First-principles data

Task: estimate the DFT (r2SCAN) result for the Cu-Sn pair (Cu_Ga–Sn_Ga) in zinc blende GaAs (charge -1, atom: As with 1 Cu at 2.35 Å, 2 Ga at 2.44 Å and 1 Sn at 2.58 Å, 2.3 Å from the defect).
Answer: ground-state Bader charge of As -0.56 e and Bader charge difference Δq of As (defective minus pristine crystal) 0.11 e

Q: What does DFT (r2SCAN) give for Sn on In's site next to a vacancy of Ga in CuAu-I ordered InGaAs2 (P-4m2) (In and Ga in alternate (001) planes (the real alloy is mostly random), charge -2)?
A: The q_Bader(As) for one atom 1.3 Å from the defect center is -0.50 e, the q_Bader(As) for one atom 3.0 Å from the defect center is -0.54 e, the q_Bader(As) for one atom 3.1 Å from the defect center is -0.53 e, the q_Bader(As) for one atom 3.3 Å from the defect center is -0.69 e, the q_Bader(As) for one atom 3.4 Å from the defect center is -0.69 e and the q_Bader(In) for one atom 3.5 Å from the defect center is 0.68 e.